DFT results

Cs3Tl3SrBr8 (R-3m) was studied in r²SCAN+rVV10, where its cell volume per atom equals 43.1 A^3/atom.
Within r2SCAN meta-GGA, trigonal NpCdLaO6 (P-31c, #163) is found to have a shortest Np–O bond length of 2.02 Å, a shortest Cd–O bond length of 2.30 Å and a shortest La–O bond length of 2.44 Å.